Calculated properties

Task: estimate the DFT-LDA result for Mn4RhAu3Sb4 (space group P-43m) (remark: doubtful).
Answer: DOS spin polarization near EF -12.84 %

Task: estimate the DFT-LDA result for Cr₂Se₃ (chromium(III) selenide) (space group P3̄1c) (remark: doubtful: the average over energy may be far from the value at the Fermi level itself, and can even change the other way).
Answer: DOS spin polarization near EF 81.00 %

Task: estimate the HSE06 hybrid DFT result for the (110) face of AuPd₃Fe₂ (space group P4/mmm) (7.7 Å thick) (remark: doubtful).
Answer: DOS spin polarization near EF -11.86 %

Task: estimate the HISS result for a (100)-oriented slab of SnRu₂Mg₂ (ca. 10 Å thick, in the ordered crystal's own setting, outermost Mg sites occupied by Ag).
Answer: DOS spin polarization near EF -9.15 % and largest on-site spin moment 1.951 μ_B

Q: What does DFT (PBEsol) give for Gd substituting for Ti (site 2 of 2) in D024 TiPd3 (space group P63/mmc) (1 in 12)?
A: The DOS spin polarization near EF is -0.46 %, the net magnetic moment of the simulation cell (spin only) is 6.988 μ_B and the largest on-site spin moment is 6.952 μ_B.

Task: estimate the HSE06 hybrid DFT result for a neutral calcium-on-barium antisite (CaBa) in BiCuCaBaO₅ (space group P4mm) (simulation box of 36 atoms) (remark: doubtful).
Answer: DOS spin polarization near EF -33.35 %

Q: What does r2SCAN+rVV10 give for titanium at the vanadium position (Ti_V) in V₂MnO₄ (space group I4₁/amd) (1 out of 8) (remark: not the ground state)?
A: The DOS spin polarization near EF is 90.97 %, the net magnetic moment of the simulation cell (spin only) is 35 μ_B and the largest on-site spin moment is 4.167 μ_B.

Q: What does HSE06 hybrid DFT give for the (100) face of MnCoCaGe₂ (space group I4̄m2) (5.9 Å thick) (remark: doubtful)?
A: The DOS spin polarization near EF is 46.29 %.

Task: estimate the r2SCAN meta-GGA result for cobalt at the platinum position (CoPt) (site 2 of 3) in Pt₅Fe (space group C2/m) (1 out of 40) (remark: doubtful: the cells may be in different spin or electronic states, so their differences needn't come from the stated change).
Answer: DOS spin polarization near EF -1.94 % and net magnetic moment of the simulation cell (spin only) 3.449 μ_B

Q: What does HISS give for the (112̄0) face of Al₅Co (space group P3̄m1) (8.4 Å thick)?
A: The DOS spin polarization near EF is 6.28 % and the largest on-site spin moment is 1.802 μ_B.

Task: estimate the DFT (PBEsol) result for a neutral silicon-on-magnesium antisite (SiMg) in Ce₂MgSi₂ (space group P4/mbm) (simulation box of 30 atoms) (remark: doubtful: the average over energy may be far from the value at the Fermi level itself, and can even change the other way).
Answer: DOS spin polarization near EF 46.48 %

Task: estimate the DFT (PBEsol) result for manganese at the bismuth position (MnBi) in BiAg₅Mg₄ (space group P4/mmm) (1 out of 4).
Answer: DOS spin polarization near EF -11.39 %, net magnetic moment of the simulation cell (spin only) 4.392 μ_B and largest on-site spin moment 4.183 μ_B

Task: estimate the r2SCAN meta-GGA result for the (100) face of Au₃Mn (space group I4/mmm) (6.0 Å thick) (remark: doubtful).
Answer: DOS spin polarization near EF -14.39 %

Q: What does r2SCAN meta-GGA give for PdCr₂V (space group Ama2) (remark: doubtful)?
A: The DOS spin polarization near EF is -4.84 % and the largest on-site spin moment is 2.284 μ_B.

Task: estimate the DFT-LDA result for the (100) face of AuCo₂Hf₂ (space group P4/mbm) (3.5 Å thick) (remark: doubtful).
Answer: DOS spin polarization near EF -29.53 %

Task: estimate the r2SCAN meta-GGA result for the (100) face of CrNb₄N₅ (space group I4/m) (10.3 Å thick).
Answer: DOS spin polarization near EF 14.25 % and largest on-site spin moment 2.982 μ_B